Compound	Symmetry	Method	Formation energy per atom [eV/atom]
Nb2C3	Cmcm	PET-MAD-S 1.6 (machine-learned potential)	0.27